Calculated properties

LaZnSiSb (Cmcm) by r2SCAN+rVV10 => E_form -0.67 eV atom⁻¹
Mn3CuPo4 (I-42m) by r²SCAN => E_form -0.16 eV atom⁻¹
Sr2MoOS3 (P1) by r²SCAN => E_form -1.99 eV atom⁻¹
HfOs (Pm-3m) by r2SCAN+rVV10 => E_form -0.77 eV atom⁻¹ [experiment: formation enthalpy = -93.4 kJ/mol]
Mg3MnVO5 (Cm) by r2SCAN+U => E_form -2.64 eV atom⁻¹
Mn2SiC (R-3m) by r²SCAN => E_form -0.11 eV atom⁻¹
Fe16Al4Ge3O32 (P1) by r²SCAN => E_form -1.90 eV atom⁻¹
Zr6Mn7 (C2/m) by r²SCAN => E_form -0.10 eV atom⁻¹
Mn2Fe2OsF15 (Cc) by r2SCAN+U => E_form -2.50 eV atom⁻¹
Zn2GaMoO5 (P3m1) by r²SCAN => E_form -1.76 eV atom⁻¹
Au2HfS3 (C2/m) by r2SCAN+rVV10 => E_form -0.90 eV atom⁻¹
YPO4 (P21/c) by r²SCAN => E_form -3.26 eV atom⁻¹
Ta7Si (Pmmm) by r²SCAN => E_form -0.21 eV atom⁻¹
In2Ga3N5 (P2_1) by r²SCAN => E_form -0.41 eV atom⁻¹
MoSi3 (I4/mmm) by r²SCAN => E_form 0.04 eV atom⁻¹
Fe2SBr2 (Pnma) by r2SCAN+rVV10 => E_form -0.61 eV atom⁻¹
MgCoSb6 (P-1) by r2SCAN+rVV10 => E_form -0.09 eV atom⁻¹
Sn4SeS3 (R3) by r2SCAN+rVV10 => E_form -0.46 eV atom⁻¹
Ag4ZnS3 (P2_1) by r2SCAN+rVV10 => E_form -0.30 eV atom⁻¹
B14C (P1) by SCAN => E_form -0.01 eV atom⁻¹
Sc2Mn3Co (P6_3/mmc) by PBEsol => E_form -0.20 eV atom⁻¹
Pt2TeSe4 (P2_1/m) by r2SCAN+rVV10 => E_form -0.33 eV atom⁻¹
CuMn3F8 (C2/m) by r2SCAN+U => E_form -2.60 eV atom⁻¹
HfZn3 (R-3m) by r²SCAN => E_form -0.22 eV atom⁻¹